First-principles data

orthorhombic SrSc₂Se₄ in Pnma by r²SCAN+rVV10 => volume 24 Å³ per atom
orthorhombic CaGa₂O₄ in Pnma by PBEsol => theoretical least direct gap 2.88 eV